Calculated properties

Calculations on the reaction Al(CH3CH(CH2)CH3)2(dmap)* → Al(CH3CH(CH2)CH3)2* + dmap* on Al/Cu-terminated θ-CuAl2(101) (dmap: 1-dimethylamino-2-propoxide) with RPBE//rev-vdW-DF2 (remark: the surface itself rearranges; DFT didn't follow the whole path) yield a forward activation barrier from the adsorbed reactant of 1.13 eV and an E$_{TS}$ relative to the gas-phase reactant of 1.20 eV. Calculations on Os on In's site in bixbyite In2O3 (space group Ia-3) (charge +1, spin 1, on the In site with 6 O at a mean 2.18 Å, about Ci symmetry, nucleus: In with 6 O at 2.12 to 2.29 Å, 3.35 Å from the atom with the most spin, mean of 2 alike) with DD-PBE0 on HSE06 geometries (remark: the sign means little, as η is near 1) yield a ¹¹⁵In nuclear quadrupole coupling constant of 131 MHz. With LAK on r2SCAN geometries, we obtain for Mg-substituted 4H-SiC (P63mc, 2.78% of C atoms replaced, dopant density 1.3×10²¹ cm⁻³) (periodic array of neutral dopants, site beside 4 Si (quasi-cubic), at the undoped r2SCAN lattice, site symmetry 1, no spin-orbit coupling) (remark: not checked against measurements; another form is close in energy, and other methods may prefer it; one dopant per cell can't show mixed charge states) a free carriers per dopant in the host bands of 0.00. Calculations on a periodically ordered alloy containing 1 In_Ru per 16 Ru lattice sites in Ru (ruthenium metal) (space group P6$_3$/mmc, #194) (neutral Ru$_{15}$In supercell, space group P$\bar{6}$m2, uniaxial tension along [0001], all other stress components relaxed) with r2SCAN (remark: run without spin, though a magnetic state lies lower at the highest stress) yield an interatomic distance for the most elongated Ru–Ru neighbor pair under 12.5% tensile strain of 3.039 angstrom, an interatomic distance for the most elongated Ru–Ru neighbor pair under 15% tensile strain of 3.128 angstrom and an interatomic distance for the most elongated Ru–Ru neighbor pair under 17.5% tensile strain of 3.215 angstrom. Calculations on the band of the wag of SiH2 bonded to C and Ge (mixed with the rock of CH3 bonded to Si; Si-C stretch of CH3 bonded to Si; one mode per cell) at the reacting site after the step SiH3CH3(g) → SiH2CH3* + H* (at the two atoms of one dimer (bare Si and bare Ge)) on adsorbate-free Si(001)-(2x1) (cell area 2.4 nm²) with r2SCAN+rVV10 (remark: not checked against measurements; the product may have lower forms) yield an IR band intensity per simulation cell (electric field along the surface normal) of 7.3 km/mol. Calculations on the etch step F2(g) → F (on 1 O and 1 Zr) + F (on 1 Zr), with the surface's Zr-O parted (F2 breaking its F-F bond) on bare ($\bar{1}$11) surface of monoclinic ZrO$_2$ (1.33 nm² surface cell) with r2SCAN+rVV10 (remark: charges from the smooth valence density) yield a total Bader charge of the gas-derived atoms in the adsorbed product state of -0.95 e. With r2SCAN+rVV10, we obtain for the reaction Si-Si + HBr → Si-Br + H-Si of one molecule with one Si-Si bond in hydrogenated amorphous silicon carbide (SiC:H) with 42% H (modelled as Si40C44H60) (at one 2.39 Å bond picked for a low transition state, for a low product and as typical, with the attacked Si bonded to 2 C and 2 Si, and the leaving Si to 1 H, 2 C and 1 Si at angles of 98°, 116° and 116° to the bond) (remark: not checked against measurements; the glass is a bond-switching model) an E(pre-reaction complex) − E(empty glass) − E(free molecule) of 0.41 eV. Calculations on a surface Ga atom (bonded to 3 N, and to Pt of the adsorbate; level with the adsorbate-free surface's top heavy atom) beside reacted Pt(MeCp)Me3 (split into C8H13Pt (on Ga and N) and CH3 (on Ga)) on bare GaN(10-10) (coverage 1.01 per nm²) with PBEsol ΔSCF on r2SCAN+rVV10 geometries (remark: its lab check passed, but had no case like this; its calibration, in a metal, may not carry over; other products may be lower) yield a Ga 2p3/2 binding energy (referenced to the vacuum level of the adsorbate-free surface, calibrated to one measured line) of 1121.46 eV. With r2SCAN+rVV10, we obtain for the band of the O-H stretch of weakly hydrogen-bonded OH bonded to Si (3 modes per cell) at the reacting site after the step O-SiMe3* + Al2Me6 → O-Al2Me5* + SiMe4 (earlier: SiMe3(NMe2) binds at O-H and loses NMe2 as HNMe2) on hydroxylated α-cristobalite SiO$_2$(101) (single silanols, 4.9 OH/nm²) (cell area 1.6 nm²) (remark: not checked against measurements; the product may have lower forms) an IR band intensity per simulation cell (electric field along the surface normal) of 200 km/mol. Calculations on the B–H complex (B$_{C}$–H$_{i}$) in zinc-blende silicon carbide (3C polytype, charge 0, C2v symmetry, local vibrational mode: the 2nd highest of 3, a bend or wag of H across its bond to B) with r2SCAN yield a deuterium isotopic shift Δν in the harmonic approximation (D substituted for the defect H) of -423.2 cm^-1 and a harmonic frequency ratio r = ω(H)/ω(D) for deuterium substitution of the defect's hydrogen of 1.374. With DD-PBE0 on HSE06 geometries, we obtain for a substitutional Tc impurity at the Ti site (TcTi) in rutile (titania) (charge 0, spin 3/2, about D2h symmetry, nucleus: Ti with 6 O at 1.92 to 1.99 Å, 3.57 Å from the atom with the most spin, mean of 4 alike) a spin density integrated over the atom's Voronoi cell of 0.020 electrons. Calculations on the reaction MoCp2Cl2* → MoCpCl2* + (Cp)* on Mo(110) precovered with 11.4 H per nm² (1.75 nm² cell) with RPBE//rev-vdW-DF2 (remark: an adsorbed state may be short-lived; DFT didn't follow the whole path) yield a forward activation barrier from the adsorbed reactant of 1.66 eV. With HISS, we obtain for interstitial H in amorphous In-Ge-O with an In/Ge atomic ratio of 5/1 (per-site values, averaged) (remark: a learned potential made the glass; not checked against measurements; leaves out levels buried in the valence band, so may be too shallow; some of its traps are shallow in r2SCAN, and may ionise in a larger cell) an occupied Kohn-Sham defect eigenvalue with respect to the CBM at charge -1, OH group beside two trapped electrons of -1.57 eV. Calculations on a substitutional Ag impurity at the Al site (AgAl) in Ga$_7$AlAs$_8$ (space group F$\bar{4}$3m, #216) (alloy with an ordered atomic arrangement) with r2SCAN with HSE06 band edges (remark: a further charge may be stable) yield a most positive stable charge state of 0.00 e and a lowest stable charge state of -2 e. With ωB97M-V//r2SCAN+rVV10, we obtain for the reaction Hf(hfac)3* + F* → Hf vacancy + HfF(hfac)3(g) at a top Hf atom (originally bonded to 6 F; already out on the surface, 6.3 Å from its lattice site) on F-terminated m-HfO$_2$($\bar{1}$11) (18.3 F nm⁻²) (for a reconstructed variant of the surface, lateral cell area 1.31 nm²) (remark: not checked against measurements; crowded by its periodic images; the surface has many rebuilt forms, and lower ones may exist; the surface is metastable, as it has a lower form) a desorption energy of the volatile etch product of 3.16 eV. Calculations on fluorine impurity diffusion along the Σ7 [$\bar{1}$11](321) STGB of FCC rhodium with PBEsol (remark: the same calculation in r2SCAN missed its lab check) yield a total activation energy for diffusion along [$\bar{1}$11] of 1.36 eV, a total activation energy for diffusion along [1$\bar{4}$5] of 1.92 eV, a minimum activation energy over directions, referenced to bulk diffusion of -1.11 eV and a segregation-corrected activation energy difference, Q$_{gb}$ + E$_{seg}$ − Q$_{bulk}$ (easiest direction) of -2.57 eV.